DFT results

Calculations on triclinic LiNb2OTe4Cl10 (P1, No. 1) with r²SCAN+rVV10 yield a plasma frequency ω_p of 0.91 eV, a Fermi velocity v_F (rms) of 2.18 ×10⁵ m/s, an interconnect figure of merit ρλ of 139 ×10⁻¹⁶ Ω m², a min. plasma freq. of 0.20 eV, a largest principal plasma frequency of 1.55 eV and a product of resistivity and electron mean free path along the most favourable axis of 50.0 ×10⁻¹⁶ Ω m².